Calculated properties

Q: What does DFT-r2SCAN give for Ca3Ni4Al2 (C2/m)?
A: The colour parameter L* is 78, the redness (a*) is 3, the b* is 1 and the chroma (C*_ab) is 4.

Task: estimate the DFT-r2SCAN result for Ti₂NiIr₂AuAl₂ (No. 115).
Answer: colour parameter L* 77, redness (a*) 2, b* 1 and chroma (C*_ab) 2

Q: What does DFT-r2SCAN give for Sc₅Pt₄Si₆ (No. 71)?
A: The colour parameter L* is 75, the redness (a*) is 0.00, the b* is 0.00 and the chroma (C*_ab) is 0.00.

Q: What does DFT-r2SCAN give for Ba₂AuZn₃In₄ (No. 115)?
A: The colour parameter L* is 80, the redness (a*) is 2, the b* is 2 and the chroma (C*_ab) is 3.

Task: estimate the DFT-r2SCAN result for MgCuBi (No. 186).
Answer: colour parameter L* 83, redness (a*) -6, b* 0.00 and chroma (C*_ab) 6

Task: estimate the DFT-r2SCAN result for La₂ScPd₄Al₃ (No. 115).
Answer: colour parameter L* 79, redness (a*) -1, b* 11 and chroma (C*_ab) 11

Q: What does DFT-r2SCAN give for ScHfFeCo (No. 99)?
A: The colour parameter L* is 75, the redness (a*) is 0.00, the b* is 2 and the chroma (C*_ab) is 2.

Q: What does DFT-r2SCAN give for Sr₂Pt₄CuAs₃ (No. 115)?
A: The colour parameter L* is 74, the redness (a*) is -1, the b* is 1 and the chroma (C*_ab) is 1.